Calculated properties

Rb2CuF5 [P4/mmm] by HSE06 (remark: not the ground state) -> shear modulus (Hill average) 14.66 GPa, Young's modulus (Hill average) 36.91 GPa, elastic constant C11 42.10 GPa, elastic constant C12 6.18 GPa, elastic constant C13 14.09 GPa, elastic constant C33 98.31 GPa
rhombohedral CsYSe₂ [R3m] by PBEsol -> shear modulus (Hill average) 21.38 GPa, Young's modulus (Hill average) 53.82 GPa, elastic constant C11 64.35 GPa, elastic constant C12 22.86 GPa, elastic constant C13 20.59 GPa
tetragonal ScPt₂In [P4/mmm] by PET-MAD-S 1.6 (machine-learned potential) -> shear modulus (Hill average) 32.43 GPa, Young's modulus (Hill average) 90.04 GPa, elastic constant C11 153.4 GPa, elastic constant C12 137.9 GPa, elastic constant C13 114.4 GPa, elastic constant C33 167.7 GPa
Ba2AgAs [Fm-3m] by PBEsol -> shear modulus (Hill average) 22.51 GPa, Young's modulus (Hill average) 56.04 GPa, elastic constant C11 69.10 GPa, elastic constant C12 20.32 GPa, elastic constant C44 21.34 GPa
tetragonal Sr₂Ag₂SiGe [P4mm] by PET-MAD-S 1.6 (machine-learned potential) -> shear modulus (Hill average) 26.26 GPa, Young's modulus (Hill average) 66.68 GPa, elastic constant C11 80.87 GPa, elastic constant C12 23.37 GPa, elastic constant C13 39.62 GPa, elastic constant C33 67.64 GPa
GaAl2N2P [I-4m2] by PET-OMat-S (machine-learned potential) -> shear modulus (Hill average) 67.22 GPa, Young's modulus (Hill average) 172.3 GPa, elastic constant C11 229.0 GPa, elastic constant C12 56.85 GPa, elastic constant C13 105.7 GPa, elastic constant C33 189.4 GPa
tetragonal SrScSb [P4/nmm] by PET-OMAD-S (machine-learned potential) -> shear modulus (Hill average) 28.93 GPa, Young's modulus (Hill average) 70.82 GPa, elastic constant C11 79.90 GPa, elastic constant C12 19.81 GPa, elastic constant C13 27.28 GPa, elastic constant C33 76.57 GPa
trigonal GeVAsO₆ [P312] by PET-OMat-S (machine-learned potential) (remark: doubtful: the cell is unstable against strain in DFT) -> shear modulus (Hill average) 42.98 GPa, Young's modulus (Hill average) 113.3 GPa, elastic constant C11 238.8 GPa, elastic constant C12 135.4 GPa, elastic constant C13 53.68 GPa, elastic constant C33 102.6 GPa
tetragonal CuGa₂AsS₂ [I4̄m2] by PET-MAD-S 1.6 (machine-learned potential) -> shear modulus (Hill average) 35.73 GPa, Young's modulus (Hill average) 91.89 GPa, elastic constant C11 130.8 GPa, elastic constant C12 29.02 GPa, elastic constant C13 56.00 GPa, elastic constant C33 99.78 GPa
monoclinic Cd₆SSe₂Te₃ [Pm] by MACE-MPA-0 (machine-learned potential) -> shear modulus (Hill average) 13.33 GPa, Young's modulus (Hill average) 35.76 GPa, Poisson's ratio (Hill average) 0.342, longitudinal speed of sound in a polycrystal 3.230 km/s, transverse speed of sound in a polycrystal 1.585 km/s, elastic Debye temperature 166.0 K
Sr2AlNbO6 [I4/m] by PBEsol -> shear modulus (Hill average) 91.08 GPa, Young's modulus (Hill average) 233.5 GPa, elastic constant C11 322.3 GPa, elastic constant C12 83.50 GPa, elastic constant C13 121.2 GPa
tetragonal KHI₂ [I4/mcm] by SevenNet-0 (machine-learned potential) -> shear modulus (Hill average) 3.70 GPa, Young's modulus (Hill average) 9.63 GPa, elastic constant C11 13.86 GPa, elastic constant C12 9.96 GPa, elastic constant C13 2.09 GPa, elastic constant C33 16.92 GPa
trigonal CaTiTeO₆ [P312] by SevenNet-0 (machine-learned potential) -> shear modulus (Hill average) 40.31 GPa, Young's modulus (Hill average) 105.4 GPa, elastic constant C11 198.1 GPa, elastic constant C12 97.85 GPa, elastic constant C13 49.53 GPa, elastic constant C33 100.1 GPa
monoclinic Rb₂AgInI₄ [P2/m] by PET-MAD-S 1.6 (machine-learned potential) -> shear modulus (Hill average) 6.35 GPa, Young's modulus (Hill average) 16.61 GPa, Poisson's ratio (Hill average) 0.308, longitudinal speed of sound in a polycrystal 2.264 km/s, transverse speed of sound in a polycrystal 1.192 km/s, elastic Debye temperature 114.3 K
tetragonal Cd₂SnSiAs₄ [I4̄] by LDA -> shear modulus (Hill average) 29.21 GPa, Young's modulus (Hill average) 76.48 GPa, highest zone-centre vibration of the computed cell 376.6 cm⁻¹, energy of mixing from CdSiAs2 and CdSnAs2 in the I-42d structure 2.874 meV/atom, Poisson's ratio (Hill average) 0.309, longitudinal speed of sound in a polycrystal 4.354 km/s
tetragonal Al₅P₄Sb [I4̄] by PET-OMAD-S (machine-learned potential) -> shear modulus (Hill average) 39.51 GPa, Young's modulus (Hill average) 100.8 GPa, elastic constant C11 119.1 GPa, elastic constant C12 48.28 GPa, elastic constant C13 57.23 GPa, elastic constant C33 111.2 GPa
rhombohedral AgBC₄P₃N [R3m] by PET-OMAD-S (machine-learned potential) -> shear modulus (Hill average) 5.10 GPa, Young's modulus (Hill average) 14.47 GPa, highest zone-centre vibration of the computed cell 2248 cm⁻¹, Poisson's ratio (Hill average) 0.420, longitudinal speed of sound in a polycrystal 4.496 km/s, transverse speed of sound in a polycrystal 1.667 km/s
cubic Ti₃GaB [Pm3̄m] by PET-OMat-S (machine-learned potential) -> shear modulus (Hill average) 91.13 GPa, Young's modulus (Hill average) 221.0 GPa, elastic constant C11 293.3 GPa, elastic constant C12 45.53 GPa, elastic constant C44 74.07 GPa, Poisson's ratio (Hill average) 0.212
Bi3SbSe2Te4 [Pm] by PET-OMAD-S+D3(BJ) (machine-learned potential) -> shear modulus (Hill average) 22.51 GPa, Young's modulus (Hill average) 57.78 GPa, highest zone-centre vibration of the computed cell 161.3 cm⁻¹, energy of mixing from Sb2SeTe2 and Bi2SeTe2 in the R-3m structure -0.203 meV/atom, Poisson's ratio (Hill average) 0.284
Sc4MgAg [P4/mmm] by MACE-MPA-0 (machine-learned potential) -> shear modulus (Hill average) 24.99 GPa, Young's modulus (Hill average) 64.19 GPa, elastic constant C11 80.23 GPa, elastic constant C12 21.81 GPa, elastic constant C13 45.24 GPa, elastic constant C33 61.86 GPa
triclinic Ga₄AlAs₂N₃ [P1] by PET-OMat-S+D3(BJ) (machine-learned potential) -> shear modulus (Hill average) 69.87 GPa, Young's modulus (Hill average) 174.3 GPa, highest zone-centre vibration of the computed cell 610.3 cm⁻¹, energy of mixing from Ga4AlN5 and Ga4AlAs5 in the I-4 structure 185.7 meV/atom, Poisson's ratio (Hill average) 0.247, Vickers hardness (empirical estimate) 10.55 GPa
cubic NaSrIrH₆ [F4̄3m] by SevenNet-l3i5 (machine-learned potential) -> shear modulus (Hill average) 15.22 GPa, Young's modulus (Hill average) 40.73 GPa, elastic constant C11 62.99 GPa, elastic constant C12 31.37 GPa, elastic constant C44 14.84 GPa, Poisson's ratio (Hill average) 0.338
Li2HgSiSe2Te2 [Fmm2] by PET-MAD-S 1.6 (machine-learned potential) -> shear modulus (Hill average) 14.94 GPa, Young's modulus (Hill average) 38.54 GPa, Poisson's ratio (Hill average) 0.290, longitudinal speed of sound in a polycrystal 3.181 km/s, transverse speed of sound in a polycrystal 1.731 km/s, elastic Debye temperature 190.9 K
La2AlIn3Te6 [Cm] by PBEsol -> shear modulus (Hill average) 13.01 GPa, Young's modulus (Hill average) 34.39 GPa, highest zone-centre vibration of the computed cell 223.7 cm⁻¹, Poisson's ratio (Hill average) 0.321, longitudinal speed of sound in a polycrystal 2.874 km/s, transverse speed of sound in a polycrystal 1.475 km/s
rhombohedral Hf₃Al₂B₄ [R32] by PET-OMat-S (machine-learned potential) -> shear modulus (Hill average) 125.7 GPa, Young's modulus (Hill average) 303.7 GPa, highest zone-centre vibration of the computed cell 742.3 cm⁻¹, Poisson's ratio (Hill average) 0.208, longitudinal speed of sound in a polycrystal 6.051 km/s, transverse speed of sound in a polycrystal 3.672 km/s
orthorhombic Ga₂Al₂N₃As [Cmm2] by PBEsol -> shear modulus (Hill average) 73.79 GPa, Young's modulus (Hill average) 188.5 GPa, Poisson's ratio (Hill average) 0.278, Vickers hardness (empirical estimate) 11.14 GPa, longitudinal speed of sound in a polycrystal 7.061 km/s, transverse speed of sound in a polycrystal 3.918 km/s
cubic Zr₄P₃N [Pm3̄m] by PET-OMAD-S (machine-learned potential) -> shear modulus (Hill average) 69.94 GPa, Young's modulus (Hill average) 181.3 GPa, highest zone-centre vibration of the computed cell 409.6 cm⁻¹, Poisson's ratio (Hill average) 0.296, longitudinal speed of sound in a polycrystal 6.376 km/s, transverse speed of sound in a polycrystal 3.433 km/s
KLiMg2Bi2 [P4mm] by PET-OMat-S (machine-learned potential) -> shear modulus (Hill average) 6.89 GPa, Young's modulus (Hill average) 18.00 GPa, elastic constant C11 42.57 GPa, elastic constant C12 -0.07 GPa, elastic constant C13 5.55 GPa, elastic constant C33 32.07 GPa
MnFe2Pd3 [P4/mmm] by PET-OMat-S (machine-learned potential) (remark: not the ground state) -> shear modulus (Hill average) 62.81 GPa, Young's modulus (Hill average) 160.9 GPa, elastic constant C11 221.7 GPa, elastic constant C12 39.19 GPa, elastic constant C13 100.9 GPa, elastic constant C33 179.0 GPa
rhombohedral CuAl₄GaO₈ [R3m] by PBEsol -> shear modulus (Hill average) 80.08 GPa, Young's modulus (Hill average) 211.9 GPa, highest zone-centre vibration of the computed cell 769.3 cm⁻¹, energy of mixing from CuGa5O8 and CuAl5O8 in the F-43m structure 14.93 meV/atom, Poisson's ratio (Hill average) 0.323, longitudinal speed of sound in a polycrystal 8.138 km/s
tetragonal Pd₆FeCoAg₄ [I4/mmm] by PET-OMat-S (machine-learned potential) (remark: not the ground state) -> shear modulus (Hill average) 44.63 GPa, Young's modulus (Hill average) 120.1 GPa, highest zone-centre vibration of the computed cell 230.3 cm⁻¹, energy of mixing from Pd3FeAg2 and Pd3CoAg2 in the P4/mmm structure -9.451 meV/atom, Poisson's ratio (Hill average) 0.346, longitudinal speed of sound in a polycrystal 4.232 km/s
rhombohedral In₃Al₂P₃Sb₂ [R3m] by PBEsol -> shear modulus (Hill average) 28.02 GPa, Young's modulus (Hill average) 72.63 GPa, elastic constant C11 100.0 GPa, elastic constant C12 41.29 GPa, elastic constant C13 33.90 GPa, elastic constant C33 115.7 GPa